Computed values

PBEsol on HSE06 geometries predicts that a nearest-neighbor C_{i}–Ge_{Si} pair in diamond cubic Si in #227 (charge +1, spin 1/2, about Cs symmetry, nucleus: Si with 1 C at 1.85 Å and 3 Si at 2.34 to 2.45 Å, 1.85 Å from the atom with the most spin) (remark: sensitive to the k-mesh) has an atomic spin population (Voronoi partitioning) of 0.018 electrons.

PBEsol on HSE06 geometries gives a nearest-neighbor N_{O}–C_{O} pair in baddeleyite-type HfO2 (charge 0, spin 1/2, on the O site with 4 Hf at a mean 2.20 Å and the O site with 3 Hf at a mean 2.08 Å, about C1 symmetry, nucleus: Hf with 6 O at 2.02 to 2.36 Å and 1 C at 2.31 Å, 2.31 Å from the atom with the most spin) (remark: this charge is never the stable one) an atomic spin population (Voronoi partitioning) of 0.045 electrons.

PBEsol on HSE06 geometries gives a nearest-neighbor N_{O}–C_{O} pair in quartz (SiO2) in #154 (charge 0, spin 1/2, about C1 symmetry, nucleus: Si with 4 O at 1.61 Å, 4.4 Å from the atom with the most spin) an atomic spin population (Voronoi partitioning) of 0.003 electrons.

r2SCAN on HSE06 geometries predicts that a nearest-neighbor O_{i}–C_{i} pair in 4H-SiC in #186 (4H polytype, charge +1, spin 1/2, about Cs symmetry, nucleus: Si with 4 C at 1.85 to 1.89 Å, 2.46 Å from the atom with the most spin, mean of 2 alike) has an atomic spin population (Voronoi partitioning) of 0.030 electrons.

PBEsol on HSE06 geometries predicts that a nearest-neighbor V_{Si}–V_{N} pair in β-Si3N4 in #176 (charge +1, spin 1, on the N site with 3 Si at a mean 1.73 Å, about C1 symmetry, nucleus: Si with 4 N at 1.69 to 1.74 Å, 1.69 Å from the atom with the most spin) has an atomic spin population (Voronoi partitioning) of 0.013 electrons.